Simulation summary

an N-vacancy–2H complex near the interface of an Al2O3 overlayer on GaN(0001) (6.2 Å into the GaN from interface 2, the N face, (000-1), of GaN against Al2O3) was studied in r2SCAN (remark: one site in one model; a metastable level in HSE06; the passivant doesn't stay bonded at the defect; the same calculation in HSE06 missed its lab check), where its defect transition level (+3/+2) above EV of GaN equals 1.04 eV. an N vacancy near the interface of SiO2 on GaN(1-100) (1.8 Å into the GaN from interface 2, at a site bonded to 4 Ga) was studied in HISS (remark: one site in one model; a metastable level in HSE06; the defect moves or rebonds away from this site; its rebonding leaves an atom further out short of a bond; not converged with the cell's size; a charge may be bound only by the small cell; the same calculation in HSE06 missed its lab check), where its defect transition level (+3/+2) above EV of GaN equals 2.20 eV. N-vacancy defect near the interface between Si3N4 and GaN(1-100) (1.6 Å into the GaN from interface 2, at a site bonded to 4 Ga) was studied in HISS (remark: one site in one model; a metastable level in HSE06; not converged with the cell's size; the same calculation in HSE06 missed its lab check), where its defect transition level (+3/+2) above EV of GaN equals 1.24 eV. a Ga vacancy near the interface of a HfO2 layer on a GaN(0001) substrate (3.5 Å into the GaN from interface 1, the Ga face, (0001), of GaN against HfO2, at a site bonded to 4 N) was studied in HISS (remark: one site in one model; a metastable level in HSE06; the same calculation in HSE06 missed its lab check), where its defect transition level (-1/-2) above EV of GaN equals 2.01 eV.